DFT results

- TaNbO5 (Pm, No. 6): RPBE (remark: doubtful: it includes the strain energy of another functional's geometry) ΔH_f -2.64 eV/atom
- ordered Ta0.25Nb0.75N (P-6m2, No. 187), +1.5% biaxial strain in the (10-10) plane: LDA DOS within ~0.2 eV of E_F 0.194 states/eV per atom, energy relative to the unstrained structure 10.06 meV atom⁻¹, avg. in-plane stress (+ = tension) 10.30 GPa
- Ba2PbGeF12 (C2/m): PBEsol mean atomic volume 14.8 Å^3/atom
- Mn2HfTiO6 (R3, No. 146): LDA mean atomic volume 10.6 Å^3/atom
- PtV2P2Br2 (C2/m), +2% uniaxial strain along [100]: SevenNet-l3i5 (machine-learned potential) mean atomic volume 19.6 Å^3/atom
- SrGe2Si2 (P-3m1, No. 164): PW91 DOS within ~0.2 eV of E_F 0.221 states/eV per atom
- SrMgS2 (R-3m, No. 166): LAK electron effective mass 0.47 mₑ
- CaO2 (I4/mmm, No. 139), on the lattice of SrO2: HSE06@PBE theoretical band gap 4.68 eV